DFT results

| Crystal | Space group | Case | Functional | Remark | Quadrupole coupling eQVzz/h of ⁶⁹Ga [MHz] | Field-gradient asymmetry η | Net spin on the atom (in its Voronoi cell) [electrons] | Net s spin on the atom (in its PAW sphere) [electrons] | Net p spin on the atom (in its PAW sphere) [electrons] | Net d spin on the atom (in its PAW sphere) [electrons] |
|---|---|---|---|---|---|---|---|---|---|---|
| wurtzite GaN | P63mc | Li on Ga's site next to P on N's site, charge +1, spin 1/2, about C1 symmetry, nucleus: Ga with 3 N at 1.92 to 1.95 Å and 1 P at 2.33 Å, 2.33 Å from the atom with the most spin, mean of 2 alike | DFT-HSE06 | this charge is never the stable one | 25.1 | 0.33 | 0.031 | 0.001 | 0.013 | 0.007 |